Simulation summary

Compound, Symmetry, Case, Functional, Remark, CBM effective mass [mₑ]
ordered Sn0.5Ge0.5Se0.75Te0.25, "Pm, no. 6", "ultrathin sheet, 1 monolayer", rev-vdW-DF2, -, 0.15
PbF4, "I4/mmm, no. 139", "ultrathin sheet, 3-layer stack", r2SCAN+D3(BJ), -, 0.76
AgSbBr4, "P2/m, no. 10", "ultrathin sheet, 3-layer stack", PBE+D3(BJ), -, 0.42
Y3GaSc6N10, "Pm, no. 6", -, DFT (PBEsol), doubtful: the gap is so narrow that the bands may be inverted, 0.26
SiTeS, I212121, -, mBJ, -, 0.55
In5GaTe3Se3, "Cm, no. 8", -, r2SCAN+D3(BJ), -, 0.11
ordered In0.8Ga0.2P0.4Sb0.6, "Cm, no. 8", -, r2SCAN+rVV10, doubtful: the gap is so narrow that the bands may be inverted, 0.03
SiS2, "P42/nmc, no. 137", "ultrathin sheet, 2-layer stack", PBE+D3(BJ), -, 0.27